Computed values

| compound | case | theory | remark | adiabatic electron affinity [eV] | anion vertical detachment energy [eV] |
|---|---|---|---|---|---|
| gaseous Sn(vinyl)4 | name: tetravinyltin | ωB97M-V//ωB97X-D3(BJ) | not checked against measurements; the ion is at best metastable | -0.39 | 0.85 |